polar Pca2₁ Hf0.5Zr0.5O2 with cation-site fractions of 6.25% Y and 6.25% Ta, (001) thin film, 0% epitaxial strain, one Hf14Zr14Y2Ta2O64 SQS supercell, lowest unconstrained path found for ferroelectric switching of 32 f.u. | HSE06 on r2SCAN+rVV10 geometries | calculated electronic band gap (at the transition state) 5.32 eV
m-hafnia, Nb_Hf-O_i, charge -2, spin 1/2, about C1 symmetry, nucleus: O with 3 Hf at 2.14 to 2.21 Å and 1 Nb at 2.32 Å, 2.32 Å from the atom with the most spin | r2SCAN on HSE06 geometries | ¹⁷O quadrupole coupling constant -0.71 MHz | net unpaired spin inside the atomic Voronoi polyhedron 0.024 electrons
zinc-blende gallium(III) phosphide (space group F-43m), O_P-Te_P, charge +1, spin 1/2, about C1 symmetry, nucleus: O with 3 Ga at 1.95 to 2.02 Å, part of the defect, 2.93 Å from the atom with the most spin | r2SCAN on HSE06 geometries (remark: this charge is never the stable one) | ¹⁷O quadrupole coupling constant 6.51 MHz | net unpaired spin inside the atomic Voronoi polyhedron 0.097 electrons
CoSi2 (space group Fm-3m), fluorite-type structure, in shear on (111) along [11-2], other stresses relaxed | r2SCAN meta-GGA (remark: not checked against measurements; approximate; only a few wavevectors were tested) | Cauchy stress at the first lattice instability (elastic type) 16.6 GPa | engineering shear strain γ at first instability 20.2 %
Ga-Zn-O in the amorphous phase (Ga:Zn at. ratio 5:1), Ga atom (neighbours O at 1.88, 1.92, 2.00, 2.01 and 2.03 Å; nearest metal Ga at 2.85 Å; 4.36 Å from the defect) at an O vacancy with two H 2.3 and 2.4 Å away (charge +1; as H2; the missing O was bonded to 3 Ga; the metals nearest to the vacant site are Ga at 1.7 Å, Ga at 2.6 Å, Ga at 2.8 Å, Ga at 2.9 Å and Ga at 3.4 Å) | HSE06 on r2SCAN geometries (remark: a learned potential made the glass; this form is never the stable one in HSE06) | s-orbital spin population in the atom's PAW sphere 0.004 electrons | p-electron spin moment of the atom within its PAW sphere 0.003 electrons | d component of the site-projected spin magnetisation (PAW sphere) 0.001 electrons
amorphous InGaZnO_x (In/Ga/Zn molar ratio 10/1/1), In atom (bonded to 5 O; 3.30 Å from the defect) at interstitial H (charge +1; as a hydroxyl; nearest metals In at 2.8 Å, In at 2.9 Å, In at 2.9 Å, In at 3.0 Å and In at 3.0 Å) | r2SCAN meta-GGA (remark: such values missed their lab check, which had only other elements; a learned potential made the glass; includes a lasting rearrangement of the glass) | ¹¹⁵In nuclear quadrupole coupling constant (C_Q) 214 MHz | asymmetry parameter of the nuclear quadrupole interaction 0.51
Ge(111) covered by 1 ML H (one per top Ge atom), etch step (*Ge)2GeI2 → the surface without it + GeI2(g) (GeI2 leaving; once the site has reacted with 1 HI), surface area of 1.25 nm² per cell | HSE06-D3(BJ)//r2SCAN+rVV10 (remark: not checked against measurements; the product is barely a minimum) | energy of reaction to the adsorbed products, desorption energy not included 1.57 eV
gas-phase dissociative electron attachment e⁻ + Te(NH2)(OtBu) → Te(NH2) + OtBu⁻ | PBE0-D3(BJ)//ωB97X-D3(BJ) (remark: not checked against measurements) | 0 K thermochemical threshold energy 0.60 eV
lone Al adatom on stepped Ru(0001) at the B step (triangular microfacet) | transition-state theory on r2SCAN+rVV10 with PBEsol's prefactor (remark: this method missed its lab check on barriers; the slab's magnetism may be an artefact) | terrace diffusion hop rate per path at 25 °C 8.9e+08 s⁻¹ | terrace diffusion hop rate per path at 100 °C 4.8e+09 s⁻¹ | terrace diffusion hop rate per path at 250 °C 3.2e+10 s⁻¹ | terrace diffusion hop rate per path at 400 °C 9.4e+10 s⁻¹
gaseous ZnMe(tBu), name: (tert-butyl)(methyl)zinc | CCSD(T)//ωB97X-D3(BJ) (remark: not checked against measurements) | adiabatic IP 7.87 eV
amorphous InGaZnO_x (In/Ga/Zn molar ratio 1/2/1), Ga atom (bonded to 5 O; 3.01 Å from the defect) at an O vacancy with one H 2.3 Å away (charge -1; as H on metal; the missing O was bonded to 1 In, 2 Ga and 1 Zn; the metals nearest to the vacant site are Ga at 1.6 Å, In at 1.7 Å, Ga at 2.5 Å, Zn at 2.6 Å and In at 3.7 Å) | r2SCAN meta-GGA (remark: such values missed their lab check; a learned potential made the glass; metals trap two of the electrons, and in HSE06 such forms are almost never as stable as charge +1) | ⁷¹Ga C_Q -12.9 MHz | asymmetry parameter of the nuclear quadrupole interaction 0.14
reconstructed amorphous SiO2 with free OH, plus 0.7 HF per nm², recoil ejection of SiF(OH) from the surface, outward-normal kick to SiF(OH) (2× Si-O surface bonds, Si at −1.39 Å relative to the highest atom), 1.45 nm² cell area, 0 K, one trajectory, 18.65 eV recoil, fragment comprising the kicked atoms and ligands that remained bound to them, less any that dissociated | r2SCAN molecular dynamics (remark: a learned potential made the glass) | force pulling the departing fragment back at t = 7.19 fs 7.58 eV/Å | force pulling the departing fragment back at t = 15.5 fs 9.12 eV/Å | force pulling the departing fragment back at t = 23.93 fs 8.89 eV/Å | force pulling the departing fragment back at t = 36.54 fs 8.51 eV/Å | force pulling the departing fragment back at t = 61.71 fs -0.21 eV/Å | force pulling the departing fragment back at t = 103.71 fs 0.86 eV/Å
clean p(2×2)-reconstructed Si0.5Ge0.5(100) surface with asymmetric dimers, C atom (bonded to H and 2 C, and to Ge of the surface) of intact adsorbed RuCp2, at a coverage of 0.82/nm² | PBEsol ΔSCF on r2SCAN+rVV10 geometries (remark: its lab check passed, but had no case like this; one random arrangement of the alloy; partly dissociated, with a bond stretched by over 18%) | BE(C 1s) relative to E_vac of the surface prior to adsorption (single-line experimental calibration) 289.31 eV
hydroxylated monoclinic ZrO2(-111), with 4.5 bridging OH per nm², Cl atom (in Cl3Ti; bonded to Ti) of the adsorbed product of the step O-H* + TiCl4 → O-TiCl3* + HCl, coverage 0.75 per nm² | r2SCAN+rVV10 (remark: the product may have lower forms) | bonded Cl–Ti distance 2.25 Å | height h above the top non-H atom of the adsorbate-free slab 3.4 Å
cubic diamond (carbon), Be_C-S_C, charge -1, spin 1/2, about Cs symmetry, nucleus: C with 4 C at 1.54 to 1.56 Å, 2.96 Å from the atom with the most spin | r2SCAN on HSE06 geometries (remark: in a test radical the isotropic part was over 25% off the all-electron value) | carbon-13 contact hyperfine coupling 28.1 MHz | axial component b of the carbon-13 hyperfine tensor (A∥ = a + 2b) 1.17 MHz
yttrium aluminum garnet (Y3Al5O12), Cl_i | G0W0@r2SCAN + r2SCAN relaxation energies (remark: a lower state may be missing; an unsure finite-size correction; a charge may not be stable; the host's gap may be too narrow; the guest may have taken a host atom's site; not converged with the cell's size; not checked against measurements) | (2+/3+) charge transition level above the VBM 1.61 eV